Computed values

## adsorbed CH3NC(CH3)NCH2 on Co/Si-terminated CoSi2(110)
rev-vdW-DF2 results
change in zero-point energy upon adsorption: 0.1 eV
q_ads (Bader): -1.24 e
ΔΦ upon adsorption (1 adsorbate per 1.21 nm²): -1.06 eV
highest-frequency harmonic mode of the adsorbate: 3065 cm^-1

## adsorbed Al(acac)(CH3)2 on the aluminum-terminated (10-11) face of Ni2Al3, acac: acetylacetonate
rev-vdW-DF2 results
change in zero-point energy upon adsorption: -0.01 eV
q_ads (Bader): -1.79 e
ΔΦ upon adsorption (1 adsorbate per 1.93 nm²): -0.15 eV
highest-frequency harmonic mode of the adsorbate: 3062 cm^-1

## AlF3 adsorbed on the Pt(111) surface
rev-vdW-DF2 results
change in zero-point energy upon adsorption: 0.01 eV
q_ads (Bader): -0.02 e
ΔΦ upon adsorption (1 adsorbate per 1.29 nm²): 0.68 eV
highest-frequency harmonic mode of the adsorbate: 830 cm^-1

## C2H4 adsorbed on Al-terminated D023-ZrAl3(110)
rev-vdW-DF2 results
change in zero-point energy upon adsorption: 0.03 eV
q_ads (Bader): -1.35 e
ΔΦ upon adsorption (1 adsorbate per 1.47 nm²): 0.16 eV
highest-frequency harmonic mode of the adsorbate: 2955 cm^-1

## CF2O adsorbed on the Ir(100) surface
rev-vdW-DF2 results
change in zero-point energy upon adsorption: -0.01 eV
q_ads (Bader): -0.62 e
ΔΦ upon adsorption (1 adsorbate per 1.19 nm²): 0.41 eV
highest-frequency harmonic mode of the adsorbate: 1024 cm^-1

## Al(Me-amd)(C2H5)2 adsorbed on Al/Cu-terminated η2-CuAl(001) (axes b < c < a), Me-amd: N,N'-dimethylacetamidinate
rev-vdW-DF2 results
change in zero-point energy upon adsorption: 0.03 eV
q_ads (Bader): -1.64 e
ΔΦ upon adsorption (1 adsorbate per 1.48 nm²): -0.16 eV
highest-frequency harmonic mode of the adsorbate: 3007 cm^-1

## adsorbed CH2CHCHCO on Al/Ru-terminated RuAl(110)
rev-vdW-DF2 results
change in zero-point energy upon adsorption: 0.02 eV
q_ads (Bader): -1.26 e
ΔΦ upon adsorption (1 adsorbate per 1.01 nm²): -0.31 eV
highest-frequency harmonic mode of the adsorbate: 3033 cm^-1

## CH2CHCCH adsorbed on Rh(100)
rev-vdW-DF2 results
change in zero-point energy upon adsorption: 0 eV
q_ads (Bader): -0.44 e
ΔΦ upon adsorption (1 adsorbate per 1.16 nm²): -0.49 eV
highest-frequency harmonic mode of the adsorbate: 3009 cm^-1